DFT results

| compound | symmetry | case | method | remark | result |
|---|---|---|---|---|---|
| TaWC2 | R-3m | +3.6% uniaxial strain along [0001] | GGA-PBE | - | cell volume per atom 11.0 Å³/atom |
| tetragonal Ruddlesden-Popper Hf$_2$Sr$_3$O$_7$ | - | - | GGA-PBEsol | - | hole conductivity effective mass (directional harmonic mean) 1.341 m0 |
| NbTaSb$_2$O$_{10}$ | Pm | biaxially strained by -1.2% in the (001) plane | GGA-PBEsol | - | calculated lowest direct bandgap 1.946 eV |
| CuCd2ZnO4 | Pm | - | GGA-PBE | - | DOS within ~0.2 eV of E$_F$ 0.420 states/eV per atom; spin polarization ratio near the Fermi energy -89.34 %; maximum atom-resolved spin moment 0.582 μ_B |
| ordered W$_{0.75}$Mo$_{0.25}$S$_2$ | P-6m2 | biaxially strained by -4.5% in the (0001) plane | vdW-DF-cx | - | cell volume per atom 16.4 Å³/atom |
| ordered InSe$_{0.5}$S$_{0.5}$ | P-6m2 | uniaxial [11-20] strain of -1.5%, laterally clamped | PBE+D3(BJ) | doubtful: the differences between the cells may be largely numerical noise or rounding | hole conductivity effective mass (directional harmonic mean) 0.200 m0 |
| Ga$_2$Cd$_3$Ni$_3$Fe$_2$ | Cmcm | - | GGA-PBE | - | cell volume per atom 15.5 Å³/atom |
| Y$_2$Sc$_6$CN | Fm-3m | - | PET-OMat-S (machine-learned potential) | - | softest optical mode frequency at q = 0 (negative if unstable) 68.10 cm^-1 |